Simulation summary

PBEsol gives Co [P63/mmc] (under (11-22)[11-2-3] shear, all other stress components relaxed) a shortest Co-Co distance (among the unstrained crystal's neighbours, at the highest stress) of 2.36 Å and a longest Co-Co distance (among the unstrained crystal's neighbours, at the highest stress) of 2.64 Å.

r2SCAN predicts that the Co-Al compound CoAl [Pm-3m] ([100] tensile deformation with full transverse and shear relaxation) (remark: run without spin, though a magnetic state lies lower at the highest stress; past the first instability in r2SCAN) has a shortest Co-Co distance (among the unstrained crystal's neighbours, at the highest stress) of 2.5 Å, a longest Co-Co distance (among the unstrained crystal's neighbours, at the highest stress) of 4.58 Å, a shortest Al-Al distance (among the unstrained crystal's neighbours, at the highest stress) of 2.5 Å, a longest Al-Al distance (among the unstrained crystal's neighbours, at the highest stress) of 4.58 Å, a shortest Co-Al distance (among the unstrained crystal's neighbours, at the highest stress) of 2.89 Å and a longest Co-Al distance (among the unstrained crystal's neighbours, at the highest stress) of 2.89 Å.